hydrogen-terminated 4H-SiC(000-1) surface, reaction SiH3(g) + H* → SiH4(g) (abstraction by a radical) at a surface C atom, 0.98 nm² supercell by r2SCAN+rVV10 → saddle-point distance R(Si···H) of the bond formed in the reaction 1.61 Å, saddle-point distance R(C···H) of the bond broken in the reaction 1.59 Å, transition-state ν_imag (lower bound) 692 cm⁻¹
m-ZrO2, interstitial Pd (Pd_{i}) by r2SCAN with HSE06 band edges (remark: a lower state may be missing; a further charge may be stable; the carriers may be the host's own; a charge may not be stable) → maximum stable charge state, q_max 4 e
gaseous PH3, name: phosphine by ωB97X-D3(BJ) → Hirshfeld charge on P 0.01 e, net charge on each H atom from Hirshfeld population analysis 0.00 e
gaseous RuHF, name: fluorohydridoruthenium by r2SCAN-D4//ωB97X-D3(BJ) (remark: not checked against measurements) → VDE (anion) 1.92 eV
a-In-Ga-O (cation ratio In:Ga = 3:1), In atom (bonded to 4 O; to 5 O without the defect; 2.02 Å from the defect) at an O vacancy (charge 0; the missing O was bonded to 2 In and 1 Ga; nearest metals Ga at 1.6 Å, In at 2.0 Å, In at 2.2 Å, Ga at 3.0 Å and In at 3.5 Å) by r²SCAN (remark: such values missed their lab check, which had only other elements; a learned potential made the glass) → ¹¹⁵In nuclear quadrupole coupling constant (C_Q) 125 MHz, electric field gradient asymmetry parameter 0.47
an extra Mo atom in amorphous W39Si23N38, relaxed from the largest voids, mean over sites by PBEsol on r2SCAN geometries (remark: not checked against measurements; a learned potential made the glass; the glass settled further at some sites) → insertion energy relative to bulk Mo -0.22 eV
Ni2CaGe2 [I4/mmm] by r²SCAN (remark: not checked against measurements) → squared Drude plasma frequency (ħω_p)² along a 28.8 eV², ħ²ω_p² (Drude, E ∥ c) 28.1 eV²
GaN (wurtzite), Li content 4.17% and Hf content 8.33% of cation sites, zero pressure, one Ga42Hf4Li2N48 SQS, single-domain state by GGA-PBEsol (remark: not checked against measurements) → elastic modulus C11 302 GPa, elastic modulus C12 123 GPa, elastic modulus C13 100 GPa, elastic modulus C33 317 GPa, elastic modulus C44 80 GPa
bare amorphous InGaZnO4, C atom (bonded to H, 2 C and Pt, and to Zn of the surface) of intact adsorbed Pt(MeCp)Me3, coverage 0.86 per nm² by HSE06 ΔSCF on r2SCAN+rVV10 geometries (remark: its lab check passed, but had no case like this; one small patch, and a learned potential made the glass) → C 1s binding energy (referenced to the vacuum level of the adsorbate-free surface, calibrated to one measured line) 290.93 eV
NiWP [P-62m], after r2SCAN structural relaxation by GGA-PBEsol → resistivity–mean free path product for transport along a, constant-λ approximation 15.5 ×10⁻¹⁶ Ω m², c-axis ρ₀λ figure of merit in the constant-mean-free-path approximation 15.7 ×10⁻¹⁶ Ω m², resistivity × mean free path (constant MFP, based on direction-averaged conductivity) 15.5 ×10⁻¹⁶ Ω m²
a-Ga2O3 + 1 H2O (incorporated molecularly or as 2 OH), at a site beside a void where it rests at charge 0 as two hydroxyls, with O bonded to Ga at 1.88 Å, Ga at 1.95 Å, and O bonded to Ga at 1.99 Å, Ga at 2.03 Å, Fermi level at the conduction band minimum, against water vapour by HSE06 (relaxed in HSE06) (remark: a learned potential made the glass; not checked against measurements, and a related check on crystals missed; without dispersion; one site in one model; includes a lasting rearrangement of the glass) → defect formation energy, q = 0 -0.64 eV
amorphous Al2O3, one H2 molecule, at one cell's lowest site, centred 2.08 Å from the nearest atom of the undisturbed glass, closest contact H to O 2.00 Å by rev-vdW-DF2 on r2SCAN+rVV10 geometries (remark: not checked against measurements; a learned potential made the glass) → energy of solution from the gas phase (negative if energetically favourable) 0.26 eV
dissociative electron ionization of gaseous Mg(allyl) to Mg⁺, an allyl radical and 2 electrons by PBE0-D3(BJ)//ωB97X-D3(BJ) (remark: not checked against measurements) → 0 K thermochemical limit for the reaction 8.21 eV
S in place of N at the 180° domain wall on (11-20) in wurtzite AlN, the armchair inversion boundary, charge +1, one defect per 107 Å² of wall, wall moving held flat by PBEsol on r2SCAN+rVV10 geometries (remark: not checked against measurements; uncorrected for its images' field, which can attract the wall) → energy barrier for the domain wall to step through the defect in the easier direction 1.830 eV, energy barrier for the domain wall to step through the defect in the harder direction 1.831 eV, overall energy barrier for the domain wall to pass the defect, easier direction 2.132 eV, overall DW propagation barrier across the defect site (harder direction) 2.132 eV
formation of the OH⁺ fragment ion via e⁻ + Mn(OH) → Mn + OH⁺ + 2e⁻ in the gas phase by PBE0-D3(BJ)//ωB97X-D3(BJ) (remark: not checked against measurements) → 0 K thermochemical limit for the reaction 16.40 eV
vacuum-separated Hf0.5Zr0.5O2 (112) slab containing 8 cation planes and constructed from the tetragonal structure (space group P42/nmc), indexing cell: 3.6 × 3.6 × 5.2 Å, cation order: alternating Hf/Zr planes, H2O coverage: 5 per 37 Å² cell on each face by r2SCAN+rVV10 (remark: not checked against measurements; the film left that phase as it relaxed, and what it became depends on the search) → average bond length d_avg between surface OH and its 3 coordinating cations 2.24 Å, ⟨q_Bader⟩ of μ_3-OH at the surface -0.69 e, Bader charge averaged over surface H2O species that bind no cation -0.01 e, mean surface M–(μ_1-H2O) distance 2.22 Å, mean Bader charge q_B of surface H2O ligands bound to 1 metal centre -0.01 e
organosilicate glass (SiCOH) with one methyl group to each Si (modelled as Si22C22O33H66), reaction Si-CH3 + H2 → Si-H + CH4 of one molecule with one Si-CH3 bond, mean over 3 typical bonds by rev-vdW-DF2 on r2SCAN+rVV10 geometries (remark: the same calculation in r2SCAN+rVV10 missed its lab check on reaction energies; the glass is a bond-switching model) → final-state energy relative to the free reactant molecule and pristine glass (by-product in the gas phase, negative if exoergic) -0.03 eV
hydroxylated low-quartz SiO2(0001) with 9.7 geminal Si-OH per nm², etch step (*O)2Si(OH)2 + SF4(g) → (*O)2SiF(OH) + SF3(OH)(g) (SF4 replacing OH), 1.44 nm² surface cell by RPBE//r2SCAN+rVV10 (remark: not checked against measurements) → reactant adsorption energy before reaction (negative means binding) 0.13 eV, ΔE (separated reactants → separated products) -0.41 eV, overall reaction energy at the most favorable site found, separated reactants to separated products -0.46 eV, energy of the adsorbed product state with respect to the separated reactants 0.11 eV, energy to desorb the gaseous product -0.52 eV
Na–Hf pair (neutral atoms, isolated), lowest potential curve found, separated-atom asymptote set to zero by scalar-relativistic Hartree-Fock (remark: not checked against measurements; lacks spin-orbit coupling, which matters here) → E_int at R = 2.6 Å 0.842 eV, E_int at R = 2.8 Å 0.488 eV
Si-N bond-breaking reaction in wet etching of silicon nitride by aqueous HF plus H3O⁺ (cluster model Si(OH)F2-NHSiH3), explicit solvation by 3 extra waters, 1 molar etchant in preassociated form, associative channel by LC-ωPBE-D3(BJ)/SMD//B3LYP-D4 (remark: this method missed its lab check; in ωB97M-V/SMD it lies below a neighboring minimum, so is no barrier from that side) → G_rel of the 2nd TS (2 H transfers, T = 25 °C, zero at isolated reactants) 19.2 kJ mol⁻¹
wurtzite AlN, W on the Al site (W_{Al}), q = +1, S = 2/2, without phonon–carrier scattering, orientational average by r2SCAN + T-matrix and Boltzmann transport (remark: this method missed its lab check on dopants that give free carriers; the defect's scattering is probably a little low; leaves out scattering by the defect's spin or reorientation) → phonon thermal conductivity at room temperature and a defect density of 1 × 10¹⁷ cm⁻³ 341 W m-1 K-1, phonon heat conductivity for 1 × 10¹⁸ defects per cubic centimetre at room temperature 317 W m-1 K-1, κ_lat(300 K) at a defect concentration of 1×10¹⁹ cm⁻³ 239 W m-1 K-1, lattice thermal conductivity (LTC) with 1 × 10^20 defects/cm^3 at room temperature 108 W m-1 K-1, lattice thermal conductivity at room temperature for a defect concentration of 1 × 10²¹ cm⁻³ 26.8 W m-1 K-1
rocksalt-structured AlN with 8.33% of its cation sites taken by Ca and 4.17% by Ta, stress-free, Al42Ca4Ta2N48 SQS supercell, one configuration by r2SCAN+rVV10 → effective CN of Al 5.8, average length of bonds to Al 2.042 Å, effective CN of Ta 5.9, average length of bonds to Ta 2.076 Å, effective CN of Ca 5.9, average length of bonds to Ca 2.231 Å
Mo at the Ru(0001)/Ti(0001) coincidence interface, substituting on the most compressed Ru site, one solute atom per 1.01 nm², matched at 16:13 surface cells, rotated by 13.9°, Ti strained by 2.2% and 2.2% by r²SCAN (remark: not checked against measurements; an idealized interface, with no sites tried inside the Ti) → E_seg relative to a substitutional site in bulk Ru (negative if bound) 0.01 eV
gas-phase reaction AuMe(N2) → AuMe + N2 by PBE0-D3(BJ) → Au-L bond length in the reactant (L = leaving ligand, bound through N) 2.036 Å, total Mayer-Wiberg bond order to the leaving ligand 0.34, compliance-based force constant of the bond that breaks 123 N/m, Bader charge of the leaving ligand in the reactant -0.02 e, unrelaxed electronic dissociation energy 66 kJ mol⁻¹
the second transition state in the aqueous cleavage of the Si-O bond of Si(OH)3-OHf(OH)3 (a cluster model of a silicate of Hf) by HF, 3 further explicit waters, etchant at 1 mol/L, associative path; at this point: 2 H transfers by ωB97M-V/SMD//B3LYP-D4 → WBI(Si–O_leaving) 0.59, IAO atomic charge at the Si centre 1.90 e, IAO charge on the leaving O -0.96 e
CsCl-type PbLi by r²SCAN (remark: not checked against measurements; the phonons aren't converged; the lattice has imaginary phonons at 295 K in one or more functionals) → ρ₀λ product (constant mean free path approximation) 8.35 ×10⁻¹⁶ Ω m²
gas-phase reaction SnCl3(SH) → SnCl3 + SH by CCSD(T)//PBE0-D3(BJ) (remark: not checked against measurements) → bond dissociation enthalpy, ΔH_298 281.6 kJ mol⁻¹
polar orthorhombic (Pca21) Hf0.5Zr0.5O2 with La on 3.12% of the cation sites, Sc on 3.12% of the cation sites and compensating vacancies on 1.56% of the O sites, stress-free, one quasi-random Hf15Zr15LaScO63 cell, single domain, axis 1 the long one and 3 along the polarization as counted from fluorite by r2SCAN+rVV10 (remark: not checked against measurements) → piezoelectric stress coefficient e33 -1.52 C/m², piezoelectric stress coefficient e31 -1.46 C/m², piezoelectric stress coefficient e32 -1.76 C/m², piezoelectric stress coefficient e15 -0.23 C/m², piezoelectric stress coefficient e24 0.61 C/m²
In2O3 in the amorphous state, In atom (bonded to 6 O; 2.66 Å from the defect) (the higher in coupling of 2 such) at an O vacancy holding two H (charge +2; as one H on metal and a hydroxyl; the missing O was bonded to 4 In; nearest metals In at 2.0 Å, In at 2.3 Å, In at 2.4 Å, In at 3.0 Å and In at 3.7 Å) by HSE06 on r2SCAN geometries (remark: such values missed their lab check, which had only other elements; a learned potential made the glass) → ¹¹⁵In nuclear quadrupole coupling constant (C_Q) 227 MHz
AlN (wurtzite), Be content 8.33% and Zr content 8.33% of cation sites, stress-free, Al40Be4Zr4N48 SQS supercell, one configuration by r²SCAN (remark: not checked against measurements) → a lattice parameter 3.139 Å, lattice constant c 4.959 Å
ZnO (wurtzite), Li content 16.7% and Y content 16.7% of cation sites, stress-free, Zn32Li8Y8O48 SQS supercell, one configuration by r2SCAN+rVV10 → effective CN of O 3.9, average length of bonds to O 2.003 Å
β-ZrF4 (100) surface, reaction Zr(OCH3)* + F* + Si(CH3)3(OCH3)(g) → Zr(OCH3)2* + SiF(CH3)3(g) at a top Zr atom (originally bonded to 6 F), 1.54 nm² surface cell by r2SCAN+rVV10 (remark: not checked against measurements; a state may be metastable) → reaction energy of the ligand's uptake -0.26 eV